Simulation summary

| crystal | symmetry | method | magnetic moment [μB per atom] |
|---|---|---|---|
| Rb4Np3ZrS8 | R-3m | r²SCAN+rVV10 | 0.0 |
| FeNbGe | Amm2, No. 38 | DFT-r2SCAN | 0.0 |
| V3La2Ge4 | P21/c, No. 14 | DFT-r2SCAN | 0.0 |
| Pt14NiV | P4/mmm, No. 123 | DFT-r2SCAN | 0.0 |
| GaAg2Ba8 | Cm, No. 8 | DFT-r2SCAN | 0.0 |
| GaTi2ZrN | P4/mmm, No. 123 | DFT-r2SCAN | 0.0 |
| ZnTi2ZrC | P4/mmm, No. 123 | DFT-r2SCAN | 0.0 |
| C6H18Cl4CoN2 | P-1, No. 2 | r²SCAN+rVV10 | 0.1 |
| Al3Cu2Fe | Cmmm, No. 65 | DFT-r2SCAN | 0.0 |
| RuCo3La4O12 | P-1, No. 2 | r²SCAN+U | 0.5 |
| VMn2Pd6 | Fmmm | DFT-r2SCAN | 0.0 |
| Nb6PtGe | Pm-3 | DFT-r2SCAN | 0.2 |
| WTi2 | P21/m, No. 11 | DFT-r2SCAN | 0.2 |
| SnFeRb2Cl6 | Immm, No. 71 | r²SCAN+U+rVV10 | 0.0 |
| Eu3Rh8B6 | Fmmm | DFT-r2SCAN | 1.2 |
| CuGeO3 | Pbam, No. 55 | DFT-r2SCAN | 0.0 |